At the r²SCAN molecular dynamics level, a recoiling Si atom in Si3N4 (β-Si3N4 structure, bonded to 4 N, 182-atom cell at 0 K, kicked about 3° off the line of one of its bonds, towards that neighbour, 3° from pointing at a bonded neighbour, 90° from the c axis, on a line that passes 0.1 Å from the N atom 1.7 Å ahead, one trajectory after a recoil of 22.6 eV) shows a ΔE_pot at 37.58 fs (relative to the pristine crystal) of 15.72 eV, a ΔE_pot at 55.97 fs (relative to the pristine crystal) of 15.73 eV, a ΔE_pot at 83.86 fs (relative to the pristine crystal) of 14.90 eV, a ΔE_pot at 122.43 fs (relative to the pristine crystal) of 14.82 eV, a ΔE_pot at 184.24 fs (relative to the pristine crystal) of 14.10 eV and a ΔE_pot at 275.46 fs (relative to the pristine crystal) of 13.09 eV.